[PBEsol] V3Si (Pm-3n), randomly distributed substitutional Si on V sites, 6.2 defects per 100 lattice sites, i.e. 8% of the V sublattice: root-mean-square displacement of atoms from their ideal lattice positions = 0.07 Å, largest principal strain against the perfect crystal at equal volume (in any cell, uncertain by up to 2 points) = 0.4 %
[PBEsol] NiSi2 (Fm-3m), hydrogen atoms inserted at random interstitial positions, 5.8 defects per 100 lattice sites: root-mean-square displacement of atoms from their ideal lattice positions = 0.12 Å, largest principal strain against the perfect crystal at equal volume (in any cell, uncertain by up to 2 points) = 0.9 %, average number of Si neighbors per interstitial atom = 7.9, average number of Ni neighbors per interstitial atom = 4.8